First-principles data

Q: What does ωB97M-V//ωB97X-D3(BJ) give for the product complex of the gas-phase ligand exchange WH2F4 + AlH3 → WH3F3 + AlH2F (singlet) (remark: not checked against measurements)?
A: The H_rel (298 K, separated reactants as zero) is -277.7 kJ mol⁻¹.

Task: estimate the ωB97M-V//ωB97X-D3(BJ) result for the reactant complex of the gas-phase ligand exchange SiH(N(CH3)2)3 + AlCl3 → SiHCl(N(CH3)2)2 + Al(N(CH3)2)Cl2 (multiplicity = 1) (remark: not checked against measurements).
Answer: H_rel (298 K, separated reactants as zero) -155.1 kJ mol⁻¹

Q: What does PBE0-D3(BJ)//ωB97X-D3(BJ) give for the reactant complex of the gas-phase protolysis Pt(CH3)(cod)(OH) + H2O → Pt(cod)(OH)2 + CH4 (singlet; cod: 1,5-cyclooctadiene) (remark: not checked against measurements)?
A: The H_rel (298 K, separated reactants as zero) is -39.3 kJ mol⁻¹.

Task: estimate the ωB97M-V//ωB97X-D3(BJ) result for the gas-phase reactant complex of MoOCl3 + HN(CH3)2 -> MoO(N(CH3)2)Cl2 + HCl (protolysis) (spin multiplicity 2) (remark: not checked against measurements).
Answer: H_rel (298 K, separated reactants as zero) -152.9 kJ mol⁻¹

Task: estimate the PBE0-D3(BJ)//ωB97X-D3(BJ) (ωB97X-V for some structures) result for the entrance-channel complex of the gas-phase Ni(CO)3 + PH3 → NiH(PH2)(CO)3 oxidative addition (multiplicity = 1) (remark: not checked against measurements).
Answer: H_rel (298 K, separated reactants as zero) -90.1 kJ mol⁻¹

Task: estimate the PBE0-D3(BJ)//ωB97X-D3(BJ) result for an intermediate of the gas-phase ligand exchange RuF5 + SiH2I2 → RuF4I + SiH2FI (quartet, with both the old and the new bonds) (remark: not checked against measurements).
Answer: H_rel (298 K, separated reactants as zero) -67.6 kJ mol⁻¹

Task: estimate the ωB97M-V//ωB97X-D3(BJ) result for the reactant complex of the gas-phase ligand exchange Rh(EtCp)(CO)2 + Al(CH3)3 → Rh(CH3)(CO)2 + Al(EtCp)(CH3)2 (multiplicity = 1) (remark: not checked against measurements).
Answer: H_rel (298 K, separated reactants as zero) -59.3 kJ mol⁻¹

Q: What does ωB97M-V//ωB97X-D3(BJ) give for the reactant complex of the gas-phase abstraction Mo((CH3)3CN)2(N(CH3)2)2 + OH → Mo((CH3)3CN)2(CH3NCH2)(N(CH3)2) + H2O (spin multiplicity 2) (remark: not checked against measurements)?
A: The H_rel (298 K, separated reactants as zero) is -153.7 kJ mol⁻¹.